First-principles data

O-deficient, B-doped monoclinic Hf0.5Zr0.5O2 (P21/c), 12.5% of cation sites holding B and 3.12% of O sites empty for charge neutrality, stress-free, one quasi-random Hf14Zr14B4O62 cell
functional: r2SCAN+rVV10
remark: not checked against measurements
E − E_Pca2_1: -53.6 meV per formula unit

O-deficient, Lu-doped monoclinic HfO2 (P21/c), 12.5% of cation sites holding Lu and 3.12% of O sites empty for charge neutrality, stress-free, one quasi-random Hf28Lu4O62 cell
functional: HSE06 on r2SCAN+rVV10 geometries
remark: not checked against measurements
E − E_Pca2_1: -51.9 meV per formula unit

t-ZrO2:Ba (P42/nmc) with 3.12% Ba on the cation sublattice and 1.56% charge-compensating V_O on the O sublattice, stress-free, one quasi-random Zr31BaO63 cell
functional: DFT-PBEsol
remark: the same calculation in r2SCAN+rVV10 missed its lab check
E − E_Pca2_1: 25.3 meV per formula unit

Ti:ZrO2 in the antipolar Pbca phase, 3.12 cation% Ti, stress-free, one quasi-random Zr31TiO64 cell
functional: DFT-PBEsol
remark: not checked against measurements
E − E_Pca2_1: -10.1 meV per formula unit

Ge-doped m-ZrO2 (P21/c), 6.25 cat% Ge, stress-free, one quasi-random Zr30Ge2O64 cell
functional: DFT (LDA)
remark: not checked against measurements
E − E_Pca2_1: -34.7 meV per formula unit

P42/nmc HfO2 containing 12.5 cation% Y, 6.25 cation% Si and compensating vacancies on 3.12% of O sites, stress-free, one quasi-random Hf26Y4Si2O62 cell
functional: DFT-r2SCAN
remark: the same calculation in r2SCAN+rVV10 missed its lab check; the polar phase is strongly distorted
E − E_Pca2_1: -48.2 meV per formula unit

antipolar Pbca phase of HfO2 with 12.5% cation-site Al and 6.25% anion-site F substitution, stress-free, one quasi-random Hf28Al4O60F4 cell
functional: DFT-PBEsol
remark: not checked against measurements; a more distorted form of the stress-free polar phase is lower
E − E_Pca2_1: -2.0 meV per formula unit

tetragonal (P42/nmc) ZrO2 with Al on 12.5% of the cation sites and compensating vacancies on 3.12% of the O sites, stress-free, one quasi-random Zr28Al4O62 cell
functional: DFT-r2SCAN
remark: the same calculation in r2SCAN+rVV10 missed its lab check; the polar phase is strongly distorted; the tetragonal cell is distorted, and is tetragonal only on average
E − E_Pca2_1: -31.8 meV per formula unit

O-deficient, Y-doped monoclinic Hf0.5Zr0.5O2 (P21/c), 12.5% of cation sites holding Y and 3.12% of O sites empty for charge neutrality, stress-free, one quasi-random Hf14Zr14Y4O62 cell
functional: HSE06 on r2SCAN+rVV10 geometries
remark: not checked against measurements
E − E_Pca2_1: -39.8 meV per formula unit

monoclinic (P21/c) Hf0.5Zr0.5O2 with Zn on 3.12% of the cation sites and compensating vacancies on 1.56% of the O sites, stress-free, one quasi-random Zr16Hf15ZnO63 cell
functional: DFT-r2SCAN
remark: not checked against measurements
E − E_Pca2_1: -54.0 meV per formula unit

antipolar Pbca phase of HfO2 with 3.12% cation-site V and 1.56% anion-site N substitution, stress-free, one quasi-random Hf31VO63N cell
functional: HSE06 on r2SCAN+rVV10 geometries
remark: not checked against measurements
E − E_Pca2_1: -7.1 meV per formula unit

antipolar orthorhombic (Pbca) ZrO2 with Al on 3.12% of the cation sites, Y on 3.12% of the cation sites and compensating vacancies on 1.56% of the O sites, stress-free, one quasi-random Zr30AlYO63 cell
functional: DFT (LDA)
remark: not checked against measurements
E − E_Pca2_1: -13.9 meV per formula unit

antipolar orthorhombic (Pbca) HfO2 with Ce on 12.5% of the cation sites, with the dopants filling adjacent cation planes in turn, normal to the polar phase's a axis, stress-free, Hf28Ce4O64 cell
functional: DFT-PBEsol
remark: not checked against measurements
E − E_Pca2_1: -10.9 meV per formula unit

antipolar Pbca-ZrO2 with 12.5% of the host cations replaced by yttrium and 3.12% of the oxygen sites left vacant to compensate, stress-free, one quasi-random Zr28Y4O62 cell
functional: HSE06 on r2SCAN+rVV10 geometries
remark: not checked against measurements; a more distorted form of the stress-free polar phase is lower
E − E_Pca2_1: -13.3 meV per formula unit

yttrium and niobium co-doped Hf0.5Zr0.5O2, monoclinic P21/c polymorph, 12.5% and 12.5% of cation sites respectively, stress-free, one quasi-random Hf12Zr12Y4Nb4O64 cell
functional: r2SCAN+rVV10
remark: not checked against measurements
E − E_Pca2_1: -20.0 meV per formula unit

Al,Gd-codoped m-HfO2 (P21/c), 3.12% Al and 3.12% Gd per cation site, compensating V_O on 1.56% of O sites, stress-free, one quasi-random Hf30AlGdO63 cell
functional: DFT-r2SCAN
remark: not checked against measurements
E − E_Pca2_1: -56.1 meV per formula unit